DFT results

Calculations on Mg on Ge's site in zinc-blende GeSi in F-43m (ordered model, neutral, 2 unpaired electrons) with PBEsol (remark: rough, as its electronic state depends on the k-points) yield a distance between Mg and its 3 nearest Si neighbours of 2.53 Å, a longitudinal force constant ΦL(Mg–Si) for the 3 Si atoms nearest to Mg of 4.8 eV/Å², a 4th shortest Mg–Si interatomic distance of 2.55 Å and a Mg–Si stretching force constant for the 4th nearest Si atom of 5.2 eV/Å².
Calculations on the reaction RuHF4* → RuF4* + H* on Ru(0001) with harmonic transition-state theory on r2SCAN+rVV10//rev-vdW-DF2 (remark: the same calculation in rev-vdW-DF2 missed its lab check on barriers; further bonds break past the saddle) yield a log10 kf(200 °C) in s⁻¹ of 11.8, a log10 kf(300 °C) in s⁻¹ of 12.1, a log10 kf(400 °C) in s⁻¹ of 12.3 and a log10 of the backward rate constant in site⁻¹ s⁻¹ at 300 °C and unit coverages of 7.6.
Calculations on the reaction N-H* + Hf(NEtMe)4 → N-Hf(NEtMe)3* + HNEtMe (first ligand exchange) on α-cristobalite SiO2(101) with 4.9 NH2 per nm² (1.63 nm² cell) with ωB97M-V//r2SCAN+rVV10 (remark: r2SCAN+rVV10 missed its lab check on barriers; the surface is metastable, as it has a lower form) yield a ΔE‡ (from the adsorbed state) of 0.66 eV, an ETS relative to separated reactants of -0.36 eV, a barrier for the back reaction of the adsorbed products of 0.74 eV and a maximum uphill energy along the full pathway through desorption, from any state to any later one of 0.66 eV.
With HSE06, we obtain for Br on Se's site in free-standing monolayer 2H-WSe2 (remark: such values missed their lab check) a charge-state transition level (+1/0) referenced to the VBM of 1.33 eV, a donor ionization energy (+1/0) of 0.75 eV, an ε(+1/0) vs. vacuum of -4.15 eV, an acceptor ionization energy (0/−1) of 2.09 eV, a charge-state transition level (0/−1) under the CBM of -0.02 eV and an ε(0/-1) vs. vacuum of -3.38 eV.
Calculations on slip by 1/2[1-10] on (111) in Si in Fd-3m (in the shuffle set, under 3% compressive strain along the plane's normal, counting the work against that constant stress) with LDA on r2SCAN geometries (remark: not checked against measurements) yield an unstable SFE with out-of-plane relaxation only of 1357 mJ/m².
Calculations on the transfer of one hydrogen atom from N₂H₄* to the surface, leaving NH₂NH*, on Mo(110) initially covered with 1.7 Cp rings/nm² (A = 1.75 nm²) with harmonic transition-state theory on RPBE//rev-vdW-DF2 (remark: any barrier to entering the layer is left out) yield a log10 of the reactive sticking probability at 300 °C, assuming no blocking by the layer of -4.1.
Calculations on the etch step (*N)2(*NH)Si(OH) + HF(g) → (*N)2SiF(OH)···*NH2 (HF adding across the Si-N back bond (to *NH), with a neighbouring group of the surface as the proton's relay) on β-Si3N4(0001) with 6.0 OH and 6.0 NH per nm² (1.50 nm² cell) with HSE06-D3(BJ)//r2SCAN+rVV10 with a ωB97M-V cluster correction (remark: r2SCAN+rVV10 missed its lab check on barriers; the surface is metastable, as it has a lower form) yield a barrier height ΔE‡ above the adsorbed pre-reaction complex of 1.05 eV, a TS energy relative to isolated reactants of 0.62 eV and an activation energy of the reverse reaction of 0.18 eV.
Calculations on m-phase ZrO₂ (P21/c) with a cerium content of 12.5% of all cations (polar-phase (001) in-plane lattice, ε∥ = 0%, this phase in its lowest-energy epitaxial orientation, single quasirandom Zr₂₈Ce₄O₆₄ supercell) with r2SCAN+rVV10 yield a mean atomic charge of Ce from Bader analysis of 2.41 e, a mean atomic charge of Zr from Bader analysis of 2.68 e and a mean atomic charge of O from Bader analysis of -1.32 e.
With r2SCAN, we obtain for a peroxo species hosting self-trapped holes (charge state +2) in the amorphous phase of In₂O₃ (on atoms at most a few Å from an O site at the VB maximum, starting In–O bond distances 2.06/2.10/2.12 Å) (remark: a learned potential made the glass; not checked against measurements, and a related check on crystals missed; a single hole may be bound too weakly; one site in one model; includes a lasting rearrangement of the glass; the holes would rather be in the valence band) an effective electron correlation energy (U) of 0.24 eV.
Calculations on Cr on Ge's site in diamond-cubic Ge in Fd-3m (net spin 2 μB at charge 0 and 3 μB at charge -1) with r2SCAN (remark: may be a broken-symmetry spin state; the carrier changes its orbital on the way; from an extrapolated curve; such barriers missed their lab check, and real ones can be far lower) yield a classical electron trapping barrier from configuration-coordinate potential energy curves, defect charge 0 before capture of 0.00 eV and a classical hole trapping barrier from configuration-coordinate potential energy curves, defect charge -1 before capture of 0.11 eV.
With CCSD(T)//ωB97X-D3(BJ), we obtain for O atom elimination from WOCl₂ upon gas-phase electron capture to leave the WCl₂⁻ anion (remark: not checked against measurements; some of this molecule's thresholds have a large triples correction; a ground state's spin is unsure) a reaction threshold energy from thermochemistry at 0 K of 5.65 eV.
Calculations on an In atom (neighbours O at 1.97, 2.03, 2.08 and 2.22 Å; nearest metal Zn at 2.90 Å; 2.39 Å from the defect) at an O vacancy holding two H (charge +1; as two H on metals; the missing O was bonded to 2 In and 1 Ga; nearest metals Ga at 1.7 Å, In at 2.0 Å, In at 2.4 Å, Ga at 3.3 Å and Zn at 3.9 Å) in amorphous InGaZnO4 of low density (4.75 g/cm³) with HSE06 on r2SCAN geometries (remark: a learned potential made the glass; the structure isn't a minimum in HSE06; this form is never the stable one in HSE06) yield a s-projected atomic spin population (PAW sphere) of -0.002 electrons, a p-electron spin moment of the atom within its PAW sphere of -0.003 electrons and a local d spin magnetization in the PAW sphere of -0.001 electrons.
Calculations on an O atom (bonded to 3 In and 1 Zn; 3.89 Å from the defect) at an O vacancy holding one H (charge -1; as H on metal; the missing O was bonded to 1 In and 3 Zn; nearest metals Zn at 1.6 Å, Zn at 1.8 Å, In at 2.0 Å, Zn at 2.2 Å and Zn at 3.1 Å) in amorphous mixed oxide of indium, gallium and zinc in the atomic proportions 5:1:6 with LAK on r2SCAN geometries (remark: such values missed their lab check; a learned potential made the glass; it may ionize in a larger cell; metals trap two of the electrons, and in HSE06 such forms are almost never as stable as charge +1) yield a ¹⁷O C_Q of -1.66 MHz.
Calculations on the band of the O-H stretch of weakly hydrogen-bonded OH bonded to two Hf (one mode per cell) at the reacting site after the step O-H* + HfI4 → O-HfI3* + HI on hydroxylated monoclinic HfO₂(-111) slab carrying 2.3 bridging and 2.3 terminal OH groups per square nanometer (simulation cell of 1.3 nm²) with r2SCAN+rVV10 (remark: such values missed their lab check in r2SCAN+rVV10; the product may have lower forms; rough for a hydrogen-bonded group) yield an anharmonic frequency (Morse estimate) of 3407 cm^-1.
Calculations on the solution-phase equilibrium [CdCl(H₂O)₅]⁺ ⇄ [CdCl(OH)(H₂O)₃] + H⁺ + H₂O (solvent: water) with PBE0-D3(BJ)/SMD//B3LYP-D4 with no outer waters and a literature proton hydration energy (remark: the same calculation in ωB97M-V/SMD missed its lab check; the method's mean absolute error on like measurements is 4.1 log units) yield an acid ionization constant (pK_a) at 25 °C of 11.1.
Calculations on TaCl₅(ads) on clean Co(0001) (molecular adsorption, coverage 1.19 nm⁻²) with rev-vdW-DF2 yield a d_min(Ta_ads-Co_surf) of 2.40 Å.
Calculations on a Cl atom (in Cl3Ti; bonded to Ti) of the adsorbed product of the step TiCl4 → TiCl3* + Cl* on bare (111)-oriented rhodium surface (adsorbed at an areal density of 1.01/nm²) with r2SCAN ΔSCF on r2SCAN+rVV10 geometries (remark: its lab check passed, but had no case like this; the product may have lower forms) yield a Cl 2p3/2 binding energy (referenced to the Fermi level, calibrated to one measured line) of 197.99 eV.
With scalar-relativistic PBE0, we obtain for an isolated B⁰–Fe⁰ atom pair (lowest potential curve found, separated-atom asymptote set to zero) (remark: not checked against measurements) an interaction energy ΔE_int at 0.8 Å of 48.58 eV, an interaction energy ΔE_int at 0.9 Å of 26.83 eV, an interaction energy ΔE_int at 1 Å of 14.47 eV, an interaction energy ΔE_int at 1.1 Å of 7.396 eV, an interaction energy ΔE_int at 1.2 Å of 3.266 eV and an interaction energy ΔE_int at 1.3 Å of 0.776 eV.
Calculations on an O atom (bonded to 3 In and 1 Zn; 3.10 Å from the defect) at an O vacancy (charge +2; the missing O was bonded to 2 In, 1 Ga and 1 Zn; nearest metals In at 2.0 Å, Zn at 2.3 Å, Ga at 2.3 Å, In at 2.7 Å and In at 3.4 Å) in amorphous mixed oxide of indium, gallium and zinc in the atomic proportions 4:2:3 with HSE06 on r2SCAN geometries (remark: such values missed their lab check; a learned potential made the glass; the structure isn't a minimum in HSE06) yield a ¹⁷O C_Q of -2.46 MHz.
Calculations on an oxygen divacancy (V_O–V_O) in α-quartz GeO₂ (charge -1, spin 1/2, about C2 symmetry, nucleus: O with 2 Ge at 1.71 to 1.83 Å, 1.83 Å from the atom with the most spin, mean of 2 alike) with r2SCAN on HSE06 geometries (remark: in a test radical the isotropic part was over 25% off the all-electron value) yield a Fermi contact hyperfine coupling a_iso of ¹⁷O of 2.26 MHz and an A_dip(¹⁷O) (A∥ = A_iso + 2A_dip) of -3.75 MHz.
With r2SCAN+rVV10, we obtain for a surface Ti atom (bonded to 8 Si, and to F of the adsorbate; level with the adsorbate-free surface's top heavy atom) beside intact adsorbed HF on bare C54-TiSi2(001) (coverage 0.64 per nm²) (remark: the thin slab distorts; the surface is metastable, as it has a lower form) a shortest Ti-Si bond distance of 2.55 Å, a length of the longest titanium–silicon bond of 2.89 Å and a surface–adsorbate Ti–F bond length of 2.20 Å.
With LAK on r2SCAN geometries, we obtain for a Ga atom (bonded to 4 O; 3.27 Å from the defect) at an O vacancy (charge +2; the missing O was bonded to 1 In, 1 Ga and 2 Zn; nearest metals In at 2.4 Å, Zn at 2.5 Å, Zn at 2.8 Å, Ga at 3.0 Å and Ga at 3.3 Å) in amorphous mixed oxide of indium, gallium and zinc in the atomic proportions 1:3:2 (remark: such values missed their lab check; a learned potential made the glass) a ⁷¹Ga quadrupolar coupling constant C_Q of 13.8 MHz.
Calculations on P substituting for Si at the Σ5 (310)[001] symmetric tilt grain boundary in fluorite NiSi2 (substituting on the most open Si site, one solute atom per 0.92 nm²) with r2SCAN (remark: not checked against measurements) yield a solute segregation energy, referenced to a substitutional site in bulk NiSi₂ (negative values favour segregation) of -0.88 eV.
Calculations on the reaction C8H17S* + H* → OctSH at a full inhibitor layer of 1-octanethiol (bound by OctSH + OH* → C8H17S* + H2O; 4.5 per nm²) on a-Al₂O₃ with a surface OH coverage of 7.2 per nm² (supercell area of 1.11 nm²) with transition-state theory on r2SCAN+rVV10 (remark: this method missed its lab check on layers' densities and losses; one patch of a glass that a learned potential made; the loss may only thin the layer; the saddle may be that of another motion; the slab has a lower form) yield a log10 of the net turnover frequency in s⁻¹ at 150 °C, neglecting competing reactions of -0.3, a log10 of the net turnover frequency in s⁻¹ at 250 °C, neglecting competing reactions of 2.4, a log10 of the net turnover frequency in s⁻¹ at 350 °C, neglecting competing reactions of 4.2 and a log10 of the net turnover frequency in s⁻¹ at 450 °C, neglecting competing reactions of 5.5.
With LAK on r2SCAN geometries, we obtain for an O atom (bonded to 3 In and 1 Ga at 1.92 to 2.44 Å) in amorphous mixed oxide of indium, gallium and zinc in the atomic proportions 4:1:1 (quenched sample no. 2, free of defects) (remark: such values missed their lab check; a learned potential made the glass) a ¹⁷O C_Q of -1.91 MHz.
Calculations on an O vacancy (charge 0; 1.3 Å into the amorphous InGaZnO4 from the interface; nearest its centre are Ga at 1.5 Å, In at 1.6 Å and O at 2.7 Å) in a stack of amorphous SiO₂/amorphous InGaZnO₄ heterostructure with PBEsol on HSE06 geometries (remark: atoms' shifts narrowly missed their lab check; one small model of the interface; includes a wider rearrangement of the stack) yield an initial-state Ga 2p XPS shift produced by the defect at a single atomic site 1.5 Å from its center of 0.00 eV, an initial-state In 3d XPS shift produced by the defect at a single atomic site 1.6 Å from its center of 0.03 eV, an initial-state O 1s XPS shift produced by the defect at a single atomic site 2.7 Å from its center of 0.38 eV, an initial-state contribution to the defect-induced O 1s binding-energy shift ΔEB of an individual atom 2.8 Å from the defect center (algebraically lower of 2 distinct shifts at that distance) of -0.79 eV, an initial-state contribution to the defect-induced O 1s binding-energy shift ΔEB of an individual atom 2.8 Å from the defect center (algebraically higher of 2 distinct shifts at that distance) of 0.16 eV and a defect-induced ΔEB(O 1s) (initial state, one atom 3.0 Å from the defect center, 3rd highest of 3 distinct values there) of -0.41 eV.
Calculations on the reaction MoCl4* → MoCl3* + Cl* (further dissociation; following MoCl5 → MoCl4* + Cl*; the grafted Mo is bonded to three Cu of the surface) on bare Cu(111) facet (surface supercell of 0.88 nm²) with r2SCAN+rVV10 (remark: the saddle may be that of another motion) yield a ZPE contribution to the activation energy of -0.01 eV.
With LDA, we obtain for scandium-doped wurtzite GaN (33.3% of cation sites) (cell relaxed to zero stress, single Ga₃₂Sc₁₆N₄₈ SQS, all units switched together via the layered hexagonal phase) a spontaneous polarisation along c, taken as half the switched charge of 118.7 μC/cm2.
With r2SCAN + spin-orbit coupling, we obtain for D023-ZrGa₃ (geometry optimized at the r²SCAN level) a Fermi velocity averaged over the Fermi surface of 9.14 ×10⁵ m/s.
Calculations on the reaction Ni(cyclo[CCHCHCHCH])* → Ni* + cyclo[CCHCHCHCH]* on Ni(111) with harmonic transition-state theory on r2SCAN+rVV10//rev-vdW-DF2 (remark: the same calculation in rev-vdW-DF2 missed its lab check on barriers; the saddle has no imaginary mode on a rigid slab) yield a log10 kf(200 °C) in s⁻¹ of 4.3, a log10 kf(300 °C) in s⁻¹ of 5.7, a log10 kf(400 °C) in s⁻¹ of 6.8 and a log10 of the backward rate constant in site⁻¹ s⁻¹ at 300 °C and unit coverages of 12.9.
Calculations on NF₃ on O-terminated TiN(111), with 1 ML O in the next-layer N sites and 1/3 of the O atoms capped by H (molecular adsorption, coverage 1.08 nm⁻²) with r2SCAN+rVV10 (remark: an idealized termination; at best metastable, as a reacted form is lower in r2SCAN+rVV10) yield a smallest interatomic distance between non-bonded adsorbate N and surface O atoms of 2.84 Å and a largest adsorption-induced change in F-N bond length of 0.008 Å.
Calculations on the H–H complex (Hᵢ–Hᵢ) in 4H-SiC (4H polytype, charge -1, spin 1/2, about C1 symmetry, nucleus: Si with 4 C at 1.88 to 1.89 Å, 3.95 Å from the atom with the most spin) with HSE06 (remark: this charge is never the stable one; the isotropic part lacks core polarization) yield a ²⁹Si HFC Axx (principal value of smallest magnitude) of -23.1 MHz, a ²⁹Si A-tensor principal component of second-largest magnitude of -23.4 MHz and a ²⁹Si HF tensor principal value Aii (largest in magnitude) of -33.9 MHz.